Q: What does r2SCAN+U+rVV10 give for CaMn2O4 (Cmcm)?
A: The density is 4.80 g/cm³ and the energy above competing phases is 43 meV/atom.
As measured, CaMn2O4 (marokite, Pbcm) has a density of 4.63 g/cm³ (calculated from X-ray cell).

Task: estimate the r²SCAN result for VMn2Sb3 (P6_3/mcm).
Answer: density 6.69 g/cm³, cohesive energy 3.35 eV/atom and states at Fermi level 0.364 per eV per atom